{"formula": "GeNi3SiTi", "sg": "P-6m2", "case": "pressurized to 2 GPa", "xc": "r²SCAN", "near-Fermi-level density of states (DOS, window half-width ≈ 0.2 eV) [states/eV per atom]": 0.656}
{"formula": "Al4Co3Cu", "sg": "P2/m", "xc": "LAK", "near-Fermi-level density of states (DOS, window half-width ≈ 0.2 eV) [states/eV per atom]": 0.478}
{"formula": "CoCu2Al4", "sg": "C2/m", "case": "+3% biaxial strain in the (001) plane", "xc": "r²SCAN", "near-Fermi-level density of states (DOS, window half-width ≈ 0.2 eV) [states/eV per atom]": 0.475, "energy relative to the unstrained structure [meV atom⁻¹]": 9.789, "mean in-plane stress σ_∥ (positive = tensile) [GPa]": 2.250}
{"formula": "Sc2FeAl4Si2", "sg": "I4/mmm", "xc": "GGA-PBEsol", "near-Fermi-level density of states (DOS, window half-width ≈ 0.2 eV) [states/eV per atom]": 0.450, "Hill-averaged shear modulus G_H [GPa]": 62.76, "VRH Young's modulus [GPa]": 157.3, "second-order elastic constant C11 [GPa]": 184.7, "second-order elastic constant C12 [GPa]": 63.96, "second-order elastic constant C13 [GPa]": 62.03}
{"formula": "AlHf2N", "sg": "R-3m", "xc": "LDA", "near-Fermi-level density of states (DOS, window half-width ≈ 0.2 eV) [states/eV per atom]": 0.333, "average Fermi velocity [10⁵ m/s]": 4.963}
{"formula": "Ag5Al4", "sg": "Immm", "case": "-2.4% biaxial strain in the (010) plane", "xc": "r²SCAN", "near-Fermi-level density of states (DOS, window half-width ≈ 0.2 eV) [states/eV per atom]": 0.312, "energy relative to the unstrained structure [meV atom⁻¹]": 1.929, "mean in-plane stress σ_∥ (positive = tensile) [GPa]": -1.060}
{"formula": "HfZnGa2", "sg": "P4/mmm", "xc": "HSE", "near-Fermi-level density of states (DOS, window half-width ≈ 0.2 eV) [states/eV per atom]": 0.225, "average Fermi velocity [10⁵ m/s]": 9.941}
{"formula": "Pd3WSe5", "sg": "R3", "xc": "HSE", "near-Fermi-level density of states (DOS, window half-width ≈ 0.2 eV) [states/eV per atom]": 0.320}
{"formula": "Cu5W", "sg": "P-62m", "case": "with the lattice vectors of WNi5", "xc": "v2-sregTM", "near-Fermi-level density of states (DOS, window half-width ≈ 0.2 eV) [states/eV per atom]": 0.320}
{"formula": "γ-titanium aluminide", "sg": "P4/mmm", "case": "+0.5% strain applied along the [001] axis", "xc": "LDA", "near-Fermi-level density of states (DOS, window half-width ≈ 0.2 eV) [states/eV per atom]": 0.914, "average Fermi velocity [10⁵ m/s]": 3.682, "energy relative to the unstrained structure [meV atom⁻¹]": 0.098, "longitudinal stress in uniaxial tension (+) or compression (−) [GPa]": 0.560}
{"formula": "Ca2GaPd6", "sg": "C2/m", "case": "-2% strain applied along the [100] axis", "xc": "GGA-PBEsol", "near-Fermi-level density of states (DOS, window half-width ≈ 0.2 eV) [states/eV per atom]": 0.383, "energy relative to the unstrained structure [meV atom⁻¹]": 2.615, "longitudinal stress in uniaxial tension (+) or compression (−) [GPa]": -2.397}
{"formula": "HfFe2", "sg": "Fd-3m", "xc": "GGA-PBEsol", "near-Fermi-level density of states (DOS, window half-width ≈ 0.2 eV) [states/eV per atom]": 0.818, "spin polarization near E_F [%]": -6.24, "maximum local spin moment [μB]": 1.723}
{"formula": "CuP2Si", "sg": "I-42d", "xc": "optB88-vdW", "near-Fermi-level density of states (DOS, window half-width ≈ 0.2 eV) [states/eV per atom]": 0.566}
{"formula": "Sc4PtNi2Al", "sg": "R-3m", "case": "-1.5% biaxial strain in the (0001) plane, other dimensions held", "xc": "r²SCAN", "near-Fermi-level density of states (DOS, window half-width ≈ 0.2 eV) [states/eV per atom]": 0.607, "energy relative to the unstrained structure [meV atom⁻¹]": 6.637, "mean in-plane stress σ_∥ (positive = tensile) [GPa]": -4.254}
{"formula": "Nb2ReTe6", "sg": "C2/m", "xc": "LDA", "near-Fermi-level density of states (DOS, window half-width ≈ 0.2 eV) [states/eV per atom]": 0.398}
{"formula": "Cu2Rh2TaW", "sg": "Imm2", "xc": "r²SCAN", "near-Fermi-level density of states (DOS, window half-width ≈ 0.2 eV) [states/eV per atom]": 0.901}
{"formula": "CdMnOS", "sg": "P4/nmm", "case": "with the lattice vectors of CdCoOS", "xc": "GGA-PBEsol", "near-Fermi-level density of states (DOS, window half-width ≈ 0.2 eV) [states/eV per atom]": 0.433, "spin polarization near E_F [%]": -4.62, "maximum local spin moment [μB]": 3.536}
{"formula": "Ru3Si4", "sg": "C2/m", "xc": "r²SCAN", "near-Fermi-level density of states (DOS, window half-width ≈ 0.2 eV) [states/eV per atom]": 0.411}
{"formula": "Ge2In4La3", "sg": "C2/m", "case": "(001) biaxial strain, ε = +3%", "xc": "HSE", "near-Fermi-level density of states (DOS, window half-width ≈ 0.2 eV) [states/eV per atom]": 0.333, "energy relative to the unstrained structure [meV atom⁻¹]": 22.59, "mean in-plane stress σ_∥ (positive = tensile) [GPa]": 3.999}
{"formula": "HfSe4W", "sg": "P2/m", "case": "(001) biaxial strain, ε = +1.5%", "xc": "HSE", "near-Fermi-level density of states (DOS, window half-width ≈ 0.2 eV) [states/eV per atom]": 0.458}
{"formula": "Ir7V", "sg": "P-6m2", "xc": "WC", "near-Fermi-level density of states (DOS, window half-width ≈ 0.2 eV) [states/eV per atom]": 0.873}
{"formula": "LuHgPb", "sg": "P63/mmc", "xc": "HSE", "near-Fermi-level density of states (DOS, window half-width ≈ 0.2 eV) [states/eV per atom]": 0.373}
{"formula": "GdO4W", "sg": "Cmmm", "xc": "r²SCAN", "near-Fermi-level density of states (DOS, window half-width ≈ 0.2 eV) [states/eV per atom]": 0.405, "spin polarization near E_F [%]": -1.48, "maximum local spin moment [μB]": 6.741}
{"formula": "AlCoSn", "sg": "I4mm", "xc": "LDA", "near-Fermi-level density of states (DOS, window half-width ≈ 0.2 eV) [states/eV per atom]": 0.467, "average Fermi velocity [10⁵ m/s]": 5.044}